Simulation summary

| Compound | Case | Theory | Remark | Result |
|---|---|---|---|---|
| gaseous GeF2(NH2)⁻ | singlet, anion of: amidodifluorogermanium | ωB97X-D3(BJ) | - | zero-point energy 0.779 eV; lowest harmonic wavenumber 143 cm-1; highest harmonic wavenumber 3587 cm-1 |
| gaseous C5F10O⁺ | doublet, cation of: perfluoro(3-methyl-2-butanone) | ωB97X-D3(BJ) | - | zero-point energy 1.695 eV |
| gaseous PHF | name: fluorohydridophosphorus | ωB97X-D3(BJ) | - | zero-point energy 0.261 eV |
| gaseous SnFBr2 | name: dibromofluorotin | ωB97X-D3(BJ) | - | zero-point energy 0.091 eV |
| gaseous Si(OMe)3⁺ | singlet, cation of: trimethoxosilicon | ωB97X-D3(BJ) | - | zero-point energy 3.550 eV |
| gaseous SbMe2(SMe) | name: (methanethiolato)dimethylantimony | ωB97X-D3(BJ) | - | zero-point energy 3.059 eV |
| gaseous SiMe2(NEt2)⁺ | singlet, cation of: (diethylamido)dimethylsilicon | ωB97X-D3(BJ) | - | zero-point energy 5.875 eV |
| gaseous GaH(OMe)2⁺ | doublet, rearranged, cation of: hydridodimethoxogallium | ωB97X-D3(BJ) | - | zero-point energy 2.436 eV |
| gaseous InClBr | name: bromochloroindium | ωB97X-D3(BJ) | - | zero-point energy 0.042 eV |
| gaseous InClBr⁻ | singlet, anion of: bromochloroindium | ωB97X-D3(BJ) | - | zero-point energy 0.031 eV |
| gaseous CoCl2(SMe2)⁺ | quintet, cation of: dichloro(dimethyl sulfide)cobalt | ωB97X-D3(BJ) | a ground state's spin is unsure | zero-point energy 2.204 eV |
| gaseous SiFBr⁺ | doublet, cation of: bromofluorosilylene | ωB97X-D3(BJ) | - | zero-point energy 0.106 eV |
| gaseous CoOI⁻ | quartet, anion of: iodooxocobalt | ωB97X-D3(BJ) | - | zero-point energy 0.081 eV |
| gaseous P(SiH3)2 | name: bis(silyl)phosphorus | ωB97X-D3(BJ) | - | zero-point energy 1.408 eV |
| gaseous PdO | name: palladium monoxide | ωB97X-D3(BJ) | - | zero-point energy 0.034 eV; harmonic wavenumber 553 cm-1 |
| gaseous GaMe(NHtBu) | name: (tert-butylamido)(methyl)gallium | ωB97X-D3(BJ) | - | zero-point energy 4.732 eV |